Calculated properties

We ran r2SCAN+rVV10 on KZrPS5 (space group C2/m) and found that its K-site Vzz is -1.80 ×10²¹ V/m², its electric field gradient asymmetry η at the potassium nucleus is 0.11, its K NQCC (absolute value) is 2.62 MHz, its highest nuclear quadrupole resonance frequency of potassium is 1.31 MHz, its Zr-site Vzz is 3.85 ×10²¹ V/m² and its electric field gradient asymmetry η at the zirconium nucleus is 0.77.

When Sr2CeRhO6 (space group P21/c) is calculated with r²SCAN, the Sr-site Vzz is -3.95 ×10²¹ V/m², the electric field gradient asymmetry η at the strontium nucleus is 0.55, the Sr NQCC (absolute value) is 29.2 MHz, the highest nuclear quadrupole resonance frequency of strontium is 4.74 MHz, the Rh-site Vzz is -16.2 ×10²¹ V/m² and the electric field gradient asymmetry η at the rhodium nucleus is 0.11.

We ran r2SCAN+rVV10 on C₁₄H₁₄O₃P₂S (space group P1̄) and found that its S-site Vzz is -28.2 ×10²¹ V/m², its electric field gradient asymmetry η at the sulfur nucleus is 0.58, its S NQCC (absolute value) is 47.3 MHz and its highest nuclear quadrupole resonance frequency of sulfur is 24.9 MHz.

When NaH2F3 (space group Pnma) is calculated with r²SCAN, the Na-site Vzz is 0.27 ×10²¹ V/m², the electric field gradient asymmetry η at the sodium nucleus is 0.99, the Na NQCC (absolute value) is 0.670 MHz and the highest nuclear quadrupole resonance frequency of sodium is 0.386 MHz.